DFT results

crystal, symmetry, system, observed, theory, remark, result
1T-PtSe2, P-3m1, +0.5% uniaxial strain along [11-20], -, DFT (LDA), doubtful: it relaxed to a cell whose proportions differ from the given one's by over 8%, average DOS within approximately ±0.2 eV of the Fermi level 0.276 states/eV per atom; average Fermi velocity 4.744 10⁵ m/s; strain-induced change in total energy 0.220 meV/atom; uniaxial stress (tension positive) 0.734 GPa
Pb3Cd2S3Se2, No. 44, -, -, OFR2, -, calculated Eg^dir 1.082 eV
PdNiSi4, R-3m, -, -, DFT (r2SCAN), -, V/N 14.5 Å^3/atom
MgCuAl, Imma, -, -, hybrid DFT (HSE06), -, enthalpy of formation -0.20 eV atom⁻¹
LiNbO3-type MgTiO3, R3c, -, MgTiO3 (R-3): static permittivity = 17, DFT (r2SCAN), -, εs 21.9
Ti2Si2TeSe, P4mm, -, -, PET-MAD-S 1.6 (machine-learned potential), doubtful: it relaxed to a cell whose proportions differ from the given one's by over 8%, lowest ω_opt(Γ) (< 0 if imaginary) 86.75 1/cm
ordered Mg0.4Cd0.6Se, No. 166, under +3.6% shear between [1-100] and [11-20], -, optB88-vdW, doubtful: the gap is so narrow that the bands may be crossed or inverted, calculated Eg^dir 0.460 eV
CuHg2GaSe4, I-42m, -, -, hybrid DFT (HSE06), -, calculated band-gap energy 0.53 eV